DFT results

Crystal, Space group, Functional, Remark, Bulk over shear modulus, Longitudinal sound speed [km/s], Transverse sound speed [km/s], Mean sound speed [km/s], Debye temperature [K], Minimum lattice thermal conductivity [W/(m K)]
Zr2In3, P4/m, r2SCAN, "metallic, and in good metals electrons carry most of the heat", 1.72, 4.59, 2.63, 2.92, 309, 0.69
MgCrSi2O6, C2/c, r²SCAN+U, -, 1.84, 7.38, 4.15, 4.61, 620, 1.8
LaPd₂SbP, No. 129, r2SCAN, "metallic, and in good metals electrons carry most of the heat", 3.06, 4.45, 2.12, 2.39, 260, 0.65
TmNiSb, F-43m, r2SCAN, -, 1.54, 4.52, 2.67, 2.96, 322, 0.74
RbCr5S8, C2/m, r2SCAN, -, 1.62, 5.54, 3.22, 3.57, 399, 0.94
La₅Cu₄Zn, No. 123, r2SCAN, "metallic, and in good metals electrons carry most of the heat", 2.46, 3.53, 1.81, 2.03, 207, 0.47
NaBaBO₃, No. 12, r2SCAN, -, 2.44, 4.99, 2.57, 2.88, 360, 1.0
KDy(C₂O₄)(SO₄)·H₂O, No. 14, r²SCAN+rVV10, -, 2.12, 5.02, 2.70, 3.02, 399, 1.1